Hf2TiSnTe8 (P2/m) | rev-vdW-DF2 | density of states within about 0.4 eV of the Fermi energy: 0.440 states/eV per atom
Ti4NO (I41md) | vdW-DF3-opt1 | density of states within about 0.4 eV of the Fermi energy: 0.572 states/eV per atom
Mn7FeAl8 (Fd-3m), far pair | rVV10 | density of states within about 0.4 eV of the Fermi energy: 0.901 states/eV per atom | spin polarization ratio near the Fermi energy: -68.49 % | cell spin magnetic moment: 26.34 μB | maximum local spin moment: 2.186 μB
W₂TiVO₈ (P2/m), neutral Va_O center (next to 2 Ti and 1 W), calculated in a cell of 24 atoms | DFT (r2SCAN) (remark: not the ground state) | density of states within about 0.4 eV of the Fermi energy: 0.344 states/eV per atom | spin polarization ratio near the Fermi energy: 46.39 % | cell spin magnetic moment: 8.007 μB | maximum local spin moment: 1.782 μB
YAgIn₅ (P4/mmm) | r2SCAN+rVV10 | density of states within about 0.4 eV of the Fermi energy: 0.392 states/eV per atom
HgP₂ (P3̄m1), neutral P_Hg center, calculated in a cell of 27 atoms | HSEsol | density of states within about 0.4 eV of the Fermi energy: 0.129 states/eV per atom
Hf₃Ti₃VN₇ (R3m) | DFT (r2SCAN) | density of states within about 0.4 eV of the Fermi energy: 0.429 states/eV per atom
AlB2-type molybdenum diboride, Br_B center, substitution level 1/16 | r2SCAN+SOC | density of states within about 0.4 eV of the Fermi energy: 0.389 states/eV per atom
Zr₁₀AlSnSb₄ (C2), neutral Va_Zr center (6-fold site), calculated in a cell of 32 atoms | DFT (r2SCAN) | density of states within about 0.4 eV of the Fermi energy: 0.687 states/eV per atom
Sc₅C (R3̄m), P_C center, substitution level 1/4 | DFT-PBEsol | density of states within about 0.4 eV of the Fermi energy: 1.343 states/eV per atom
Hf₆O (P3̄1m), neutral Nᵢ center, calculated in a cell of 28 atoms | DFT-PBEsol | density of states within about 0.4 eV of the Fermi energy: 0.628 states/eV per atom
Ti₂RuFe₂IrGa₂ (P4̄m2) | DFT (r2SCAN) | density of states within about 0.4 eV of the Fermi energy: 0.558 states/eV per atom | spin polarization ratio near the Fermi energy: -59.63 % | maximum local spin moment: 0.820 μB